Simulation summary

According to CCSD(T)//PBE0-D3(BJ), the gas-phase reaction SnH3(OEt) → SnH4 + MeCHO (remark: not checked against measurements) has an activation enthalpy at 298 K (one step) of 218.9 kJ/mol.
At the r²SCAN-D4//ωB97X-D3(BJ) level, the gas-phase abstraction HfCl4 + SiH3 → HfCl3 + SiH3Cl (remark: the same calculation in ωB97M-V missed its lab check on activation energies; the saddle lies below the separated products; strong spin-orbit coupling is left out) shows an activation enthalpy at 298 K (from separated reactants, doublet path) of 40.2 kJ/mol.